vdW-DF3-opt2 gives SnTe2 (tin ditelluride) (Pa-3) (remark: doubtful: it includes the strain energy of another functional's geometry) a formation energy per atom of -0.1 eV atom⁻¹. r2SCAN+rVV10 gives a neutral Ru vacancy in RuNi2Cu (P-6m2) (36-atom cell, from the pure elements) (remark: doubtful) a formation energy E_f of 1.3 eV. r2SCAN meta-GGA predicts that Al substituting for Ge in GeCr2VSe6 (R3) (1 in 4) has a lattice parameter a of 6.449 Å, a length of lattice vector c of 17.21 Å, an average of the 6 shortest interatomic distances from the doping site of 2.558 Å and a change in average atomic volume of -0.603 %. HSE06 hybrid DFT predicts that the Mn1 Ta1(110) surface (Pm-3m) (t_film = 8.6 Å) has a net magnetization of 0.5 Bohr magnetons per atom.